Relaxed structures from a DFT study of a Si dangling bond (backed by three O) near the interface of SiO2 on Si(001) (model 2)

They can include metastable forms and reference structures, such as a clean host or a free molecule. Learned potentials proposed many of the starting structures, and made any amorphous part.

A reaction's end (ClH7O85Si167), relaxed in r2SCAN:
260
Lattice="12.1738 0 0 0 12.1738 0 0.0833 -0.0539 29.9199" pbc="T T T"
H 12.117 8.182 0.072
Si 9.06 6.959 0.239
Si 7.005 10.738 0.598
Si 4.098 5.241 0.666
O 7.838 7.928 0.705
Si 0.922 0.412 0.848
O 8.608 5.567 0.933
O 3.862 6.797 1.047
Si 10.049 3.002 1.124
Si 11.161 7.754 1.108
O 2.034 11.419 1.145
H 3.485 1.229 1.179
Si 0.013 4.081 1.236
Si 4.87 1.757 1.254
Si 10.898 11.637 1.279
O 2.985 9.097 1.88
Si 7.305 8.835 1.982
Si 6.131 0.061 2.24
Si 8.728 4.593 2.246
Si 1.125 2.331 2.323
Si 4.726 3.767 2.38
Si 3.537 7.645 2.405
Si 9.912 1.141 2.505
Si 12.052 6.06 2.467
Si 10.989 9.65 2.481
Si 2.508 10.559 2.454
Si 6.732 4.272 3.538
Si 5.576 7.991 3.515
Si 9.03 9.185 3.638
Si 4.341 11.492 3.624
Si 7.919 0.662 3.651
Si 2.951 3.007 3.691
Si 1.796 6.671 3.698
Si 10.271 5.459 3.826
Si 0.636 10.218 3.831
Si 11.638 1.808 3.892
Si 6.125 6.121 4.898
Si 3.674 1.162 4.978
Si 7.305 2.481 4.995
Si 9.639 7.347 5.049
Si 4.934 9.709 5.017
Si 8.489 10.993 5.024
Si 2.388 4.84 5.053
Si 0.05 12.1 5.132
Si 10.967 3.657 5.162
Si 1.225 8.424 5.163
Si 5.486 1.826 6.347
Si 4.29 5.473 6.305
Si 1.895 0.559 6.415
Si 9.109 3.035 6.425
Si 7.854 6.699 6.4
Si 11.504 7.883 6.425
Si 3.104 9.086 6.397
Si 6.702 10.354 6.401
Si 10.336 11.536 6.4
Si 0.616 4.27 6.483
Si 6.1 0.008 7.73
Si 4.883 3.655 7.71
Si 3.684 7.265 7.735
Si 9.744 1.192 7.751
Si 1.252 2.396 7.76
Si 8.499 4.873 7.759
Si 12.144 6.089 7.809
Si 7.282 8.526 7.759
Si 10.942 9.723 7.77
Si 2.491 10.914 7.761
Si 7.93 0.579 9.095
Si 11.589 1.777 9.103
Si 3.07 3.031 9.101
Si 6.689 4.246 9.116
Si 10.32 5.462 9.139
Si 1.837 6.712 9.105
Si 5.469 7.909 9.117
Si 9.114 9.112 9.109
Si 0.63 10.326 9.093
Si 4.298 11.565 9.106
Si 7.301 2.385 10.445
Si 10.949 3.602 10.441
Si 2.446 4.871 10.431
Si 3.675 1.196 10.473
Si 6.106 6.098 10.463
Si 9.733 7.314 10.476
Si 1.234 8.533 10.486
Si 4.877 9.748 10.469
Si 8.538 10.94 10.467
Si 0.035 12.127 10.481
Si 1.866 0.56 11.849
Si 5.498 1.783 11.837
Si 9.131 2.956 11.789
Si 0.605 4.257 11.758
Si 4.272 5.481 11.787
Si 7.922 6.722 11.837
Si 11.557 7.935 11.83
Si 3.051 9.187 11.843
Si 6.707 10.355 11.809
Si 10.386 11.488 11.834
Si 1.254 2.447 13.091
Si 4.918 3.656 13.128
Si 8.518 4.816 13.074
Si 12.137 6.073 13.108
Si 3.683 7.332 13.11
Si 9.742 1.12 13.16
Si 7.368 8.599 13.193
Si 6.041 12.109 13.222
Si 11 9.715 13.297
Si 2.437 10.942 13.326
Si 11.619 1.787 14.407
Si 3.088 3.05 14.432
Si 10.296 5.419 14.442
Si 1.802 6.753 14.369
Si 7.906 0.47 14.516
Si 6.748 4.252 14.491
Si 5.522 7.949 14.457
Si 9.163 9.151 14.676
Si 4.272 11.513 14.717
Si 0.611 10.338 14.752
Si 2.578 4.985 15.637
Si 7.424 2.382 15.744
Si 11.003 3.585 15.74
Si 6.371 6.202 15.765
Si 9.422 7.101 15.849
Si 3.662 1.318 15.901
Si 12.178 0.148 15.978
Si 1.149 8.347 15.99
Si 4.839 9.553 16.051
Si 8.522 10.975 16.11
O 7.881 6.65 16.395
Si 0.671 4.435 16.897
Si 4.254 6.057 16.968
Si 5.586 2.003 17.097
Si 9.326 2.625 17.101
Si 11.489 7.229 17.145
Si 10.125 0.304 17.194
Si 1.825 0.893 17.324
Si 3.215 8.216 17.283
Si 6.736 9.938 17.424
O 12.167 5.796 17.533
O 5.541 3.427 17.893
O 5.809 0.873 18.234
H 2.262 11.917 18.16
Si 1.601 3.012 18.476
O 8.934 3.45 18.49
Si 4.435 4.4 18.572
O 11.304 7.855 18.625
O 3.129 3.48 18.804
O 3.017 8.485 18.901
Si 6.071 11.597 18.872
O 10.144 10.146 18.985
Si 7.235 8.476 19.34
Si 10.684 11.638 19.286
O 6.273 7.157 19.483
O 8.799 8 19.507
Si 10.28 8.653 19.554
O 0.08 11.649 19.75
O 4.776 11.257 19.78
O 7.426 11.711 19.758
O 0.853 3.216 19.891
O 5.003 4.888 20.005
Si 9.001 3.236 20.102
O 10.551 2.943 20.396
O 8.085 1.956 20.465
Si 2.969 8.256 20.51
H 6.911 9.314 20.517
O 9.87 0.018 20.588
Si 5.437 6.32 20.612
Si 8.312 0.405 20.767
O 2.489 12.102 20.804
O 8.398 4.451 20.998
O 4.076 7.146 20.967
O 1.457 7.9 20.976
O 11.005 8.749 20.988
Si 12.004 2.827 21.074
Si 3.796 11.162 21.051
Si 0.896 12.105 21.091
O 3.334 9.636 21.247
O 0.362 1.375 21.549
Si 12.203 7.962 21.747
O 6.395 5.944 21.876
O 11.672 6.441 21.856
O 12.131 3.864 22.296
Si 7.408 4.725 22.272
O 0.626 11.084 22.297
O 4.602 11.573 22.375
Cl 7.729 12.042 22.603
O 6.609 3.365 22.669
H 10.544 0.852 22.819
O 10.213 1.756 22.829
Si 11.956 5.312 22.962
O 0.122 8.719 23.19
H 10.598 2.161 23.612
O 8.246 5.131 23.608
Si 12.221 10.297 23.571
O 4.994 1.554 23.74
O 1.129 5.756 23.717
O 10.712 10.867 23.838
Si 4.641 -0.007 23.869
Si 6.124 2.651 24.044
O 10.794 5.329 24.068
O 3.174 11.952 24.516
Si 9.417 4.815 24.687
O 5.734 11.454 24.817
O 7.337 1.942 24.856
O 0.969 10.569 24.88
O 9.602 3.224 24.971
O 5.461 3.776 24.982
O 3.213 5.238 25.032
O 5.591 6.376 24.978
O 6.263 8.906 25.016
O 8.231 10.575 24.972
Si 9.734 11.119 25.12
Si 1.625 5.388 25.197
O 9.624 0.551 25.385
Si 8.793 1.943 25.549
Si 4.73 5.102 25.483
Si 6.724 10.381 25.486
Si 2.387 11 25.545
O 0.963 3.949 25.608
Si 5.997 7.614 25.93
O 3.275 9.703 25.93
O 9.172 5.574 26.091
O 1.237 6.595 26.213
O 10.403 10.183 26.247
O 2.907 2.44 26.556
O 0.441 1.533 26.834
Si 1.37 2.889 26.774
O 7.318 7.285 26.798
O 4.793 7.882 26.972
O 2.146 11.748 26.955
O 8.622 2.219 27.125
O 4.737 5.104 27.102
O 6.663 10.469 27.115
H 3.615 2.628 27.18
Si 8.247 6.074 27.315
Si 3.686 8.986 27.335
O 11.998 8.476 27.541
Si 1.063 7.399 27.613
Si 11.141 9.861 27.63
Si 0.892 0.228 27.724
O 7.31 4.826 27.777
O 12.018 11.191 27.95
O 2.386 8.271 27.969
O 5.477 2.884 28.09
O 1.137 3.675 28.149
Si 5.78 4.484 28.152
O 5.479 0.265 28.323
O 4.37 10.031 28.382
O 9.26 0.136 28.535
Si 5.789 10.835 28.453
Si 8.823 1.695 28.618
O 9.138 6.628 28.55
O 0.889 6.247 28.755
O 9.98 9.773 28.784
Si 5.841 1.65 29.091
O 1.256 0.781 29.205
Si 1.296 4.76 29.314
O 7.427 1.761 29.426
O 9.847 2.636 29.438
O 5.476 5.107 29.604
Si 9.369 11.074 29.618
O 2.868 4.706 29.762

A reaction's end (ClH7O85Si167), relaxed in r2SCAN:
260
Lattice="12.1738 0 0 0 12.1738 0 0.0833 -0.0539 29.9199" pbc="T T T"
H 12.124 8.186 0.06
Si 9.065 6.949 0.205
Si 7.021 10.751 0.556
Si 4.106 5.255 0.662
O 7.85 7.936 0.662
Si 0.929 0.411 0.82
O 8.604 5.576 0.93
H 3.529 1.239 1.121
Si 10.063 3.012 1.115
O 3.868 6.807 1.053
Si 11.162 7.757 1.09
O 2.042 11.426 1.141
Si 4.914 1.77 1.223
Si 0.024 4.1 1.226
Si 10.906 11.648 1.27
Si 7.316 8.84 1.944
O 2.989 9.105 1.883
Si 6.145 0.062 2.22
Si 8.733 4.598 2.239
Si 1.135 2.337 2.301
Si 4.736 3.769 2.369
Si 3.542 7.654 2.411
Si 9.922 1.151 2.499
Si 12.055 6.073 2.465
Si 10.992 9.655 2.467
Si 2.512 10.568 2.453
Si 6.737 4.277 3.537
Si 5.587 8 3.507
Si 7.928 0.663 3.644
Si 9.032 9.188 3.622
Si 4.351 11.5 3.617
Si 2.959 3.008 3.68
Si 1.798 6.679 3.702
Si 10.275 5.463 3.823
Si 0.637 10.223 3.827
Si 11.653 1.814 3.883
Si 6.129 6.128 4.899
Si 3.679 1.167 4.977
Si 7.308 2.482 4.993
Si 9.64 7.352 5.047
Si 4.939 9.716 5.015
Si 8.492 10.992 5.02
Si 2.392 4.841 5.05
Si 0.052 12.105 5.132
Si 10.974 3.659 5.16
Si 1.224 8.431 5.167
Si 4.292 5.479 6.309
Si 1.898 0.562 6.419
Si 5.488 1.83 6.351
Si 9.114 3.035 6.426
Si 7.857 6.703 6.405
Si 11.504 7.888 6.432
Si 3.105 9.093 6.403
Si 6.705 10.358 6.405
Si 10.337 11.539 6.403
Si 0.62 4.272 6.486
Si 6.098 0.011 7.738
Si 4.883 3.659 7.716
Si 3.682 7.271 7.745
Si 9.741 1.192 7.76
Si 1.252 2.398 7.77
Si 8.503 4.873 7.765
Si 12.145 6.089 7.817
Si 7.281 8.529 7.768
Si 10.94 9.727 7.78
Si 2.487 10.919 7.774
Si 7.925 0.581 9.11
Si 11.587 1.776 9.116
Si 3.07 3.035 9.114
Si 6.691 4.247 9.124
Si 1.835 6.713 9.12
Si 5.467 7.914 9.132
Si 9.111 9.117 9.123
Si 0.625 10.331 9.112
Si 4.297 11.569 9.12
Si 10.322 5.459 9.153
Si 3.671 1.201 10.49
Si 7.293 2.386 10.463
Si 10.947 3.596 10.461
Si 2.444 4.871 10.454
Si 6.103 6.096 10.474
Si 9.73 7.314 10.488
Si 1.229 8.534 10.504
Si 4.875 9.754 10.49
Si 8.53 10.942 10.489
Si 12.199 12.131 10.508
Si 9.122 2.955 11.811
Si 0.605 4.246 11.785
Si 4.277 5.477 11.811
Si 7.915 6.727 11.849
Si 6.701 10.363 11.841
Si 1.863 0.561 11.871
Si 5.489 1.787 11.864
Si 11.549 7.936 11.85
Si 3.047 9.183 11.863
Si 10.368 11.498 11.867
Si 1.252 2.436 13.134
Si 8.505 4.821 13.087
Si 12.129 6.067 13.125
Si 3.693 7.329 13.132
Si 9.716 1.129 13.206
Si 4.907 3.652 13.17
Si 7.357 8.596 13.218
Si 10.984 9.716 13.321
Si 2.433 10.94 13.347
Si 6.039 12.122 13.261
Si 11.603 1.786 14.444
Si 1.809 6.732 14.371
Si 3.087 3.03 14.492
Si 6.745 4.262 14.521
Si 10.277 5.423 14.457
Si 5.522 7.949 14.502
Si 7.875 0.511 14.595
Si 9.142 9.161 14.705
Si 4.272 11.493 14.745
Si 0.602 10.34 14.765
Si 2.551 4.974 15.681
Si 7.403 2.439 15.844
Si 10.976 3.594 15.764
Si 6.358 6.195 15.81
Si 9.408 7.105 15.867
Si 12.15 0.137 16.016
Si 3.669 1.275 15.954
Si 1.167 8.34 15.967
Si 4.862 9.556 16.105
Si 8.49 10.98 16.158
O 7.874 6.644 16.43
Si 0.619 4.468 16.934
Si 4.229 6.021 17.024
Si 11.498 7.271 17.116
Si 10.1 0.282 17.248
Si 5.569 1.976 17.187
Si 9.354 2.61 17.175
Si 1.799 0.895 17.339
Si 3.218 8.214 17.288
Si 6.749 9.929 17.532
O 12.132 5.836 17.587
O 5.321 3.314 18.08
O 6.029 0.823 18.227
H 2.169 11.938 18.228
Si 1.461 2.984 18.496
O 11.363 8.065 18.52
O 9.141 3.392 18.629
Si 4.269 4.386 18.689
O 3.021 8.528 18.896
O 2.891 3.59 19.022
Si 6.022 11.583 18.997
O 9.931 10.163 19.136
Si 7.301 8.369 19.347
O 8.864 7.851 19.418
Si 10.496 11.658 19.402
O 6.298 7.081 19.505
Si 10.273 8.649 19.532
O 4.537 11.376 19.625
O 0.472 2.916 19.779
O 12.064 11.687 19.868
O 4.869 4.922 20.09
Si 8.904 3.199 20.225
O 7.089 11.662 20.218
O 7.899 1.958 20.443
Si 2.971 8.328 20.505
H 7.056 9.198 20.547
O 9.643 0.035 20.669
Si 5.398 6.339 20.653
O 2.331 0.022 20.813
O 10.311 2.864 20.94
O 11.039 8.713 20.949
Si 8.11 0.461 20.99
O 8.239 4.473 20.977
O 4.107 7.269 20.991
O 1.479 7.898 20.958
Si 3.666 11.276 20.979
Si 11.895 2.751 21.191
O 3.263 9.737 21.224
Si 0.754 12.109 21.186
Si 12.224 7.914 21.714
O 0.177 1.318 21.78
O 11.715 6.387 21.782
O 6.298 5.946 21.948
O 4.56 11.736 22.236
O 0.12 3.865 22.271
Si 7.326 4.732 22.306
O 0.638 10.991 22.323
O 7.846 0.447 22.579
O 6.585 3.349 22.733
Si 11.993 5.297 22.931
H 9.46 9.088 22.856
Cl 8.7 8.061 22.975
H 7.804 11.797 23.077
O 0.119 8.629 23.18
O 8.206 5.154 23.603
Si 12.218 10.2 23.578
O 1.126 5.799 23.718
Si 4.582 0.016 23.781
O 4.939 1.578 23.808
O 10.681 10.706 23.807
O 10.786 5.299 23.985
Si 6.114 2.629 24.109
O 3.122 11.893 24.417
Si 9.417 4.771 24.611
O 5.692 11.404 24.644
O 9.57 3.16 24.73
O 8.175 10.698 24.762
O 7.307 1.892 24.937
O 0.94 10.487 24.9
O 5.482 3.777 25.046
O 3.219 5.233 25.009
O 5.583 6.385 24.958
O 6.296 8.904 24.998
Si 9.715 11.105 25.057
Si 1.635 5.415 25.187
O 9.672 0.539 25.262
Si 6.705 10.409 25.384
Si 8.84 1.925 25.464
Si 4.73 5.114 25.485
Si 2.374 10.97 25.504
O 0.958 3.99 25.61
Si 6.034 7.609 25.907
O 3.3 9.701 25.896
O 9.2 5.451 26.069
O 1.27 6.634 26.197
O 10.261 10.167 26.247
O 2.906 2.461 26.538
O 7.374 7.244 26.731
O 0.446 1.561 26.814
Si 1.372 2.917 26.761
O 2.142 11.756 26.894
O 8.826 2.252 27.045
O 4.85 7.908 26.968
O 6.683 10.562 27.009
O 4.722 5.161 27.104
H 3.62 2.651 27.155
Si 8.276 6.018 27.27
Si 3.72 8.999 27.305
O 12.005 8.507 27.5
Si 1.08 7.435 27.594
Si 11.112 9.874 27.584
Si 0.889 0.237 27.67
O 7.3 4.808 27.753
O 11.985 11.217 27.836
O 2.411 8.303 27.948
O 5.421 2.919 28.073
O 1.146 3.69 28.147
Si 5.763 4.511 28.14
O 5.493 0.301 28.282
O 4.409 10.066 28.326
Si 5.825 10.877 28.381
O 9.273 0.152 28.509
O 9.15 6.584 28.519
Si 8.885 1.726 28.551
O 0.906 6.277 28.732
O 9.999 9.786 28.783
Si 5.861 1.687 29.044
O 1.255 0.744 29.168
O 7.455 1.836 29.291
Si 1.304 4.787 29.3
O 9.886 2.64 29.428
O 5.485 5.129 29.6
Si 9.384 11.097 29.6
O 2.875 4.73 29.755

A reaction's end (ClH7O85Si167), relaxed in HSE06:
260
Lattice="12.1738 0 0 0 12.1738 0 0.0833 -0.0539 29.9199" pbc="T T T"
H 12.109 8.161 0.086
Si 9.049 6.934 0.231
Si 7.028 10.739 0.589
Si 4.113 5.244 0.691
O 7.839 7.915 0.7
Si 0.942 0.411 0.855
O 8.606 5.559 0.955
O 3.898 6.795 1.085
Si 11.146 7.743 1.116
H 3.532 1.224 1.185
Si 10.062 3.004 1.153
O 2.05 11.427 1.174
Si 4.919 1.753 1.258
Si 0.019 4.089 1.262
Si 10.917 11.643 1.297
O 2.995 9.098 1.904
Si 7.319 8.833 1.973
Si 6.157 0.051 2.247
Si 1.138 2.333 2.328
Si 8.738 4.593 2.269
Si 4.748 3.758 2.391
Si 3.55 7.651 2.429
Si 9.931 1.141 2.527
Si 12.051 6.068 2.489
Si 10.996 9.647 2.486
Si 2.521 10.559 2.474
Si 5.591 8.003 3.527
Si 6.743 4.272 3.557
Si 9.036 9.187 3.639
Si 4.359 11.494 3.632
Si 7.935 0.66 3.664
Si 2.966 3.005 3.694
Si 1.8 6.677 3.712
Si 10.277 5.463 3.846
Si 0.641 10.216 3.84
Si 11.658 1.812 3.904
Si 6.133 6.127 4.906
Si 3.684 1.163 4.983
Si 7.313 2.479 5.005
Si 4.945 9.715 5.029
Si 8.496 10.991 5.032
Si 2.396 4.84 5.055
Si 9.643 7.354 5.059
Si 0.056 12.099 5.14
Si 10.976 3.657 5.172
Si 1.229 8.427 5.176
Si 4.295 5.48 6.308
Si 1.902 0.562 6.419
Si 5.491 1.83 6.354
Si 9.116 3.035 6.432
Si 7.859 6.705 6.408
Si 11.506 7.888 6.435
Si 3.109 9.095 6.405
Si 6.71 10.36 6.411
Si 10.341 11.537 6.406
Si 0.624 4.274 6.488
Si 6.102 0.014 7.735
Si 4.886 3.661 7.71
Si 3.686 7.273 7.738
Si 9.745 1.192 7.756
Si 1.256 2.398 7.763
Si 8.502 4.876 7.76
Si 12.147 6.091 7.813
Si 7.284 8.531 7.766
Si 10.943 9.727 7.778
Si 2.49 10.92 7.77
Si 7.928 0.584 9.1
Si 11.59 1.78 9.104
Si 3.072 3.038 9.101
Si 6.691 4.251 9.114
Si 10.32 5.465 9.141
Si 1.839 6.72 9.105
Si 5.469 7.919 9.12
Si 9.113 9.119 9.115
Si 0.626 10.335 9.1
Si 4.299 11.574 9.108
Si 7.294 2.39 10.446
Si 10.944 3.603 10.439
Si 2.447 4.878 10.43
Si 3.675 1.206 10.472
Si 6.102 6.102 10.456
Si 9.73 7.318 10.475
Si 1.231 8.538 10.484
Si 4.878 9.76 10.471
Si 8.532 10.946 10.472
Si 12.2 12.136 10.489
Si 0.601 4.265 11.747
Si 1.865 0.568 11.843
Si 5.491 1.793 11.842
Si 9.122 2.961 11.787
Si 4.276 5.484 11.786
Si 7.911 6.732 11.828
Si 11.551 7.943 11.827
Si 3.05 9.189 11.834
Si 6.701 10.373 11.818
Si 10.37 11.504 11.844
Si 1.25 2.457 13.078
Si 4.914 3.663 13.139
Si 8.5 4.824 13.059
Si 12.127 6.076 13.097
Si 3.685 7.335 13.1
Si 9.716 1.135 13.176
Si 7.352 8.604 13.185
Si 6.039 12.13 13.236
Si 10.99 9.725 13.29
Si 2.438 10.945 13.308
Si 1.802 6.751 14.343
Si 11.612 1.803 14.386
Si 3.074 3.058 14.431
Si 10.272 5.431 14.418
Si 6.748 4.263 14.498
Si 5.512 7.953 14.46
Si 7.879 0.52 14.565
Si 9.141 9.167 14.657
Si 0.615 10.347 14.725
Si 4.266 11.502 14.708
Si 2.554 4.993 15.637
Si 10.976 3.599 15.711
Si 7.403 2.439 15.827
Si 6.357 6.207 15.767
Si 9.402 7.116 15.819
Si 12.187 0.161 15.941
Si 3.643 1.304 15.876
Si 1.157 8.352 15.944
Si 4.844 9.554 16.056
Si 8.496 10.978 16.105
O 7.871 6.66 16.382
Si 0.612 4.487 16.872
Si 4.233 6.039 16.979
Si 10.141 0.274 17.144
Si 5.521 1.997 17.114
Si 9.372 2.611 17.135
Si 11.477 7.284 17.085
Si 1.806 0.941 17.3
Si 3.207 8.213 17.259
O 12.114 5.846 17.518
Si 6.736 9.931 17.456
O 5.295 3.342 17.998
O 5.88 0.81 18.145
H 2.2 11.993 18.189
Si 1.452 3.036 18.452
O 11.32 8.029 18.509
O 9.187 3.404 18.594
Si 4.268 4.41 18.649
O 2.995 8.492 18.868
Si 5.992 11.576 18.898
O 2.858 3.684 18.966
O 10.013 10.184 19.117
Si 7.268 8.432 19.326
Si 10.619 11.67 19.272
O 8.827 7.923 19.424
O 6.277 7.142 19.504
Si 10.266 8.658 19.529
O 0.455 2.988 19.729
O 4.613 11.251 19.671
O 12.163 11.703 19.794
O 4.906 4.943 20.035
O 7.215 11.701 19.959
Si 8.936 3.252 20.189
O 7.896 2.018 20.38
O 9.75 0.193 20.451
H 5.683 2.241 20.54
Si 2.936 8.307 20.48
H 7.016 9.275 20.516
Si 5.39 6.359 20.629
O 4.785 1.926 20.668
O 2.394 0.006 20.84
Si 8.203 0.484 20.752
O 10.322 2.919 20.934
O 1.442 7.879 20.93
O 8.238 4.497 20.959
O 4.073 7.246 20.969
O 10.99 8.667 20.959
Si 3.71 11.232 21.005
Si 0.805 12.121 21.147
Si 11.914 2.786 21.15
O 3.22 9.709 21.2
H 4.589 2.156 21.577
O 0.22 1.348 21.695
Si 12.204 7.919 21.721
O 11.7 6.393 21.835
O 6.301 5.963 21.922
O 0.139 3.874 22.257
Si 7.347 4.776 22.302
O 0.599 11.028 22.289
O 4.581 11.582 22.313
Cl 7.909 0.143 22.696
O 6.62 3.39 22.768
Si 12.001 5.286 22.953
O 0.131 8.665 23.163
O 8.252 5.214 23.574
Si 12.224 10.235 23.565
O 5.014 1.532 23.725
Si 4.649 -0.04 23.82
O 1.125 5.779 23.753
O 10.714 10.753 23.85
O 10.804 5.264 24.018
Si 6.114 2.639 24.122
O 3.197 11.92 24.494
Si 9.414 4.775 24.623
O 5.755 11.404 24.73
O 9.532 3.163 24.753
O 0.997 10.514 24.853
O 8.239 10.541 24.943
O 7.288 1.934 24.988
O 5.387 3.745 25.024
O 5.57 6.35 24.98
O 6.286 8.869 25.006
O 3.184 5.251 25.075
Si 9.741 11.086 25.1
Si 1.6 5.406 25.234
O 9.616 0.525 25.3
Si 6.732 10.354 25.449
Si 8.827 1.927 25.51
Si 4.698 5.097 25.512
Si 2.395 10.983 25.526
O 0.935 3.976 25.654
Si 6.015 7.582 25.922
O 3.294 9.705 25.946
O 9.179 5.455 26.077
O 1.212 6.617 26.237
O 10.388 10.207 26.283
O 2.886 2.458 26.55
Si 1.357 2.906 26.801
O 7.349 7.217 26.752
O 0.431 1.553 26.879
O 2.128 11.761 26.912
O 4.831 7.887 26.976
O 8.833 2.253 27.086
O 4.729 5.124 27.126
O 6.65 10.484 27.074
H 3.594 2.601 27.183
Si 8.26 6.003 27.292
Si 3.713 8.98 27.338
Si 1.071 7.417 27.637
O 12.015 8.501 27.573
Si 11.147 9.88 27.649
Si 0.902 0.233 27.728
O 7.295 4.784 27.771
O 2.414 8.265 27.97
O 12.029 11.202 27.963
O 5.419 2.886 28.102
O 1.162 3.686 28.185
Si 5.763 4.476 28.164
O 5.482 0.262 28.326
O 4.396 10.021 28.388
Si 5.808 10.837 28.434
O 9.124 6.57 28.544
O 9.285 0.153 28.551
Si 8.882 1.72 28.59
O 0.904 6.262 28.776
O 9.998 9.79 28.81
Si 5.853 1.652 29.072
O 1.292 0.758 29.212
O 7.445 1.804 29.313
Si 1.304 4.777 29.342
O 9.865 2.642 29.472
O 5.479 5.099 29.617
Si 9.388 11.095 29.633
O 2.866 4.728 29.813
